Simulation summary

With r2SCAN on r2SCAN+rVV10 geometries, we obtain for a surface Zn atom (bonded to 3 O, and to I of the adsorbate; level with the adsorbate-free surface's top heavy atom) beside reacted SiH2I2 (split into H2ISi (on O and Zn) and I (on Zn)) on bare wurtzite ZnO(10-10) (coverage 0.75 per nm²) (remark: other products may be lower) a ground-state q_Bader(Zn) of 1.21 e and a net Bader charge of the core-ionized zinc atom, core-hole charge included of 1.73 e.